DFT results

compound & space group & case & functional & nearest-neighbor distance averaged over all atoms [Å] & film thickness t from the outermost nuclear positions [Å] & minimum interatomic distance [Å] \\
\hline
nickel monoboride (NiB) & Cmcm, no. 63 & (001) face, 5.9 Å film & PBEsol & 1.919 & 4.356 & 1.786 \\
TiTaNbC$_{3}$(010) surface & Imm2, no. 44 & 4.4 Å film & PBEsol & 2.123 & 2.334 & 2.094 \\
Fe$_{3}$Co$_{2}$(001) surface & I4/mmm, no. 139 & 7.0 Å film & PBEsol & 2.398 & 5.514 & 2.389 \\
In$_{3}$Ga$_{2}$PAs$_{4}$(11-20) surface & R3m, no. 160 & 4.2 Å film & PBE & 2.486 & 2.842 & 2.432 \\
Li4PCl & R-3m & (11-20) surface, 8.4 Å film & PBEsol & 2.392 & 6.331 & 2.337 \\
β-cobalt(110) surface & - & 8.6 Å film & PBEsol & 2.357 & 7.122 & 2.329 \\
thenardite (Na2SO4) & Fddd & (010) surface, 4.8 Å film & LDA & 1.711 & 4.055 & 1.473 \\
TiCrO$_{4}$(100) surface & Cmmm, no. 65 & 9.6 Å film & PBEsol & 1.847 & 8.801 & 1.793 \\
Nb$_{5}$Se$_{2}$S$_{2}$(001) surface & C2/m, no. 12 & 6.9 Å film & PBEsol & 2.535 & 4.849 & 2.462 \\
barium disulfide (BaS$_{2}$) & Cmcm, no. 63 & (001) face, 15.0 Å film & PBEsol & 2.458 & 11.98 & 2.126 \\
Ni$_{2}$GeSi(010) surface & Pmc2$_{1}$, no. 26 & 11.5 Å film & PBE & 2.306 & 9.996 & 2.232 \\
Li$_{2}$Sn$_{5}$(100) surface & P4/mbm, no. 127 & 10.2 Å film & PBEsol & 2.967 & 9.103 & 2.933 \\